Computed values

amorphous GeSe, reaction Ge-Ge + HF → Ge-F + H-Ge of one molecule with one Ge-Ge bond, at one 2.5 Å bond picked for a low product, with the attacked Ge bonded to 3 Se and 1 Ge, and the leaving Ge to 4 Ge at angles of 82°, 107° and 112° to the bond; r²SCAN on r²SCAN+rVV10 geometries (remark: barely checked against measurements; a learned potential made the glass; probably about 0.2 eV too low, to judge by coupled cluster on molecules); E_TS (vs. free gas + empty glass) 1.37 eV; energy barrier relative to the most stable pre-reaction complex at the bond 1.17 eV
a-SiC:H with 42 at.% H (modeled as Si40C44H60), reaction Si-CH3 + H2S → Si-SH + CH4 of one molecule with one Si-CH3 bond, at one typical 1.88 Å bond of the attacked SiC4 unit, leaving-group C attached to 3 H and 1 Si, its other bonds at 106°, 108° and 120° to this one; r²SCAN+rVV10 (remark: barely checked against measurements; the glass is a bond-switching model; probably about 0.2 eV too low, to judge by coupled cluster on molecules); E_TS (vs. free gas + empty glass) 2.14 eV; energy barrier relative to the most stable pre-reaction complex at the bond 1.69 eV